Simulation summary

Calculations on a nanosheet of Sn2SiGeSe4S4 with DFT-PBE yield a mean distance to the nearest neighbour of 2.469 Å, a height between the outermost atoms of 3.083 Å, a lattice constant a of 7.293 Å, a lattice constant b of 12.57 Å, a mean distance from Se to its 3 nearest neighbours of 2.608 Å and a mean distance from S to its 3 nearest neighbours of 2.527 Å.
Calculations on the (110) surface of chalcopyrite CuAlSe2 in I-42d (3.9 Å film) with HSE03 yield an ionization energy of 6.39 eV.
With revPBE+D3(BJ), we obtain for the neutral point defect Va_P (site 1 of 2) in ordered AlP0.75Sb0.25 in Amm2 (32-atom supercell) a calculated gap between filled and empty levels of 0.000 eV.
Calculations on the neutral point defect Va_W (site 1 of 4) in ordered WS0.75Se1.25 in P3m1 (36-atom supercell) with PBE+rVV10L yield a calculated gap between filled and empty levels of 0.000 eV.
With DFT-PBEsol, we obtain for the neutral point defect Va_N in a sheet of Al2BN3 (24-atom supercell) a height between the outermost atoms of 0.000 Å and a largest shift of a host atom of 0.175 Å.
With HSEsol, we obtain for a (001) slab of diamond-cubic germanium (hydrogen-terminated film, 8.6 Å thick) an ionization energy of 5.18 eV.
Calculations on a (010) slab of calcium metavanadate in C2/m (7.3 Å slab) with HSEsol yield an ionization energy of 8.42 eV.
With DFT-PBE, we obtain for Hf3Mo2WN6 in P3 a volume of 11.6 Å³/atom.
Calculations on a (11-20) slab of GaInAsSb in P3m1 (4.4 Å slab) with DFT-PBE yield a mean distance to the nearest neighbour of 2.538 Å, a distance between the film's outermost nuclei of 2.789 Å and a shortest distance between two atoms of 2.444 Å.
With HSE06@PBE, we obtain for a neutral S vacancy in 2H-MoS2 in P63/mmc (under +1.5% of biaxial strain in the (0001) plane, 24-atom cell) a calculated widest gap near the Fermi level of 0.625 eV and a calculated gap between filled and empty levels of 0.625 eV.
With DFT (LDA), we obtain for a sheet of TiS2 (remark: doubtful) a work function of 5.94 eV.
With DFT (LDA), we obtain for SnGeSTe in R3m a volume of 24.7 Å³/atom.
Calculations on a (001) slab of fcc copper (7.1 Å slab) with DFT-PBE (remark: doubtful: it includes the strain energy of another functional's geometry) yield a surface energy of 1.48 J/m2. Experimentally, Cu (Fm-3m) has a mean surface energy of 1.72 J/m² (at melting point).
Calculations on Mg6SiSnGe in Imm2 with DFT-PBEsol yield a volume of 22.6 Å³/atom.
Calculations on a (010) slab of WPdSi in Pnma (7.3 Å slab) with DFT-PBE yield a surface energy of 1.95 J/m2.
Calculations on the point defect Sb_Si in MoSiC2 in P6_3mc (1 out of 8) with DFT-PBE yield a lattice constant a of 3.134 Å, a lattice constant c of 11.33 Å, a mean distance from the doped site to its 4 nearest neighbours of 2.129 Å and a change in volume per atom of 2.603 %.